Calculated properties

With GW (G0W0 from PBEsol), we obtain for H2HfTeO6 in R-3, no. 148 a calculated smallest direct gap of 4.257 eV.

With DFT-PBEsol, we obtain for antifluorite K2Se in Fm-3m, no. 225 a bulk modulus of 17 GPa.

Calculations on InSc2N3 in Immm, no. 71 (-3% uniaxial strain along [010], other dimensions held) with PET-OMAD-S+D3(BJ) (machine-learned potential) yield an energy relative to the unstrained cell of 12.99 meV/atom and a uniaxial stress, positive in tension of -12.97 GPa.

With GFN1-xTB (tight binding), we obtain for InGa4P5 in R3m (remark: without LO-TO splitting) a highest zone-center phonon frequency of 368 cm-1.

Calculations on a sheet of Bi2Sb2Te3Se3 (-1.6% biaxial strain in its plane) with DFT-PBEsol yield a calculated smallest direct gap of 0.764 eV.

Calculations on YSc2 in R-3m, no. 166 with DFT-PBEsol yield a density of states within about 0.2 eV of the Fermi level of 1.639 states/eV per atom and a mean Fermi velocity of 2.197 10⁵ m/s.

With GFN1-xTB (tight binding), we obtain for GeSi4 in Cm, no. 8 (-1% biaxial strain in the (100) plane) an energy relative to the unstrained cell of 2.284 meV/atom and a mean in-plane stress, positive in tension of -1.642 GPa.

Calculations on SiGe in I-4m2, no. 119 with PET-MAD-S 1.6 (machine-learned potential) yield a volume of 16.9 Å³/atom.